Computed values

Q: What does r²SCAN give for a vanadium substitutional on tin in ordered Sn₀.₂₅Ge₀.₂₅Si₀.₅O₂ in P2 (site fraction 1/4)?
A: The net spin magnetisation per cell is 1 μ_B and the largest local magnetic moment (spin contribution) is 0.875 μ_B.

Task: estimate the GGA-PBEsol result for La₂Au₄AgGa₃ in C222.
Answer: density of states within about 0.4 eV of the Fermi energy 0.586 states/eV per atom

Q: What does vdW-DF2 give for Rb₃TcO₄ in I-42m (remark: doubtful: it includes the strain energy of another functional's geometry)?
A: The formation energy is -1.89 eV per atom.

Q: What does HSEsol give for the neutral point defect V(Nb) (site 5 of 5) in TaNb₁₄Sb in P4/mmm (32 atoms/cell)?
A: The density of states within about 0.4 eV of the Fermi energy is 0.876 states/eV per atom.

Q: What does r²SCAN give for the neutral point defect V(Rh) (site 2 of 2) in TaRu₂RhAl₂ in P4mm (48 atoms/cell)?
A: The avg. 1NN radial relaxation around the defect (+ outward, − inward) is -0.053 angstrom and the maximum change in position of a host atom is 0.131 angstrom.

Q: What does HISS give for a (010) film of MnFe3Co (about 8 Å thick (on the ordered crystal's own axes), with Ni for the outermost Mn)?
A: The calculated energy gap is 0.00 eV.

Q: What does HISS give for a (100) slab of Au₃Ag in I4/mmm (8.1 Å thick film)?
A: The calculated energy gap is 0.00 eV.

Q: What does optB88-vdW give for the neutral point defect Si(Zn) in Zn₂Si₃O₈ in C2/m (26-site supercell, all Δμ = 0 relative to the elemental phases) (remark: doubtful: it includes the strain energy of another functional's geometry)?
A: The formation energy is 1.13 eV.

Task: estimate the r²SCAN result for the point defect Tl(In) (site 2 of 3) in Pt₃In₂ in P6₃/mmc (site fraction 1/16).
Answer: substitutional energy 1.12 eV

Q: What does r2SCAN+rVV10 give for Mg₂MnI₃Br₃ in P1?
A: The incompressibility is 19 GPa.

Task: estimate the HSE result for the point defect Bi(Ge) in GeSi₅ in C2 (site fraction 1/8).
Answer: calculated largest spacing between adjacent energy levels near the Fermi level 0.714 eV and calculated ε(lowest unoccupied) − ε(highest occupied) 0.000 eV

Q: What does HSE give for the neutral point defect Alᵢ in Ga₅AlSb₆ in Pm (24 atoms/cell)?
A: The calculated largest spacing between adjacent energy levels near the Fermi level is 0.623 eV and the calculated ε(lowest unoccupied) − ε(highest occupied) is 0.000 eV.

Q: What does GGA-PBEsol give for Zr₆Al₂GaN₃ in C2/m?
A: The calculated energy gap is 0.00 eV.

Task: estimate the HISS result for a (110) slab of LiBa₂RuO₆ in Fm-3m (5.6 Å thick film) (remark: doubtful: this k-mesh is coarse for a metal).
Answer: E_vac − E_CBM 4.86 eV

Task: estimate the GGA-PBEsol result for Ti₃NbRu₄ in P4/mmm.
Answer: single-crystal elastic constant C33 395.9 GPa, single-crystal elastic constant C44 92.91 GPa, Poisson's ratio ν_H in the Hill approximation 0.311, longitudinal sound velocity v_l (polycrystalline) 6.416 km s⁻¹, transverse elastic wave velocity in the polycrystal 3.363 km s⁻¹ and elastic Debye temperature θ_D 459.8 K

Task: estimate the LAK result for Au substituting for Zn in CuZnRhO4 in Imma (1 in 4) (remark: doubtful: it includes the strain energy of another functional's geometry).
Answer: substitutional energy 4.08 eV

Task: estimate the HSE result for the neutral point defect V(S) (site 6 of 6) in ordered Cd₀.₈₇₅Hg₀.₁₂₅S₀.₇₅Te₀.₂₅ in P3m1 (48 atoms/cell).
Answer: calculated largest spacing between adjacent energy levels near the Fermi level 0.836 eV and calculated ε(lowest unoccupied) − ε(highest occupied) 0.836 eV

Task: estimate the r2SCAN+rVV10 result for a (11-20) slab of Ti₃Pt₂NiSi₃ in P3m1 (8.1 Å thick film).
Answer: E_surf 2.54 J/m^2

Task: estimate the r2SCAN+D3(BJ)-ATM result for ordered SrMg₀.₅Zn₀.₅ in Fm-3m.
Answer: volume 32.4 A^3/atom

Q: What does DFT-LDA give for the neutral point defect Ta(Zr) in ZrTa₂ in Fd-3m (24 atoms/cell)?
A: The density of states within about 0.4 eV of the Fermi energy is 1.686 states/eV per atom.

Q: What does HISS+SOC give for the (10-10) surface of Ga2AlSb3 in P63mc (7.5 Å film)?
A: The VBM depth below vacuum is 5.16 eV.

Task: estimate the r2SCAN+SOC result for the (11-20) surface of InSn2Te3 in P-3m1 (8.8 Å film) (remark: doubtful: it includes the strain energy of another functional's geometry).
Answer: E_surf 0.21 J/m^2

Q: What does optPBE-vdW give for a (10-10) slab of InSnBr₃ in R-3 (4.5 Å thick film)?
A: The E_vac − E_CBM is 3.07 eV.

Q: What does HSE give for InAlPAs in Cm?
A: The unit cell dimension a is 13.54 angstrom, the b-axis length is 4.085 angstrom, the lattice parameter c is 7.079 angstrom, the crystallographic density D_x is 4.265 g/cm^3, the average distance from each atom to its closest neighbor is 2.437 angstrom and the cell angle beta (conventional cell) is 99.97 degrees.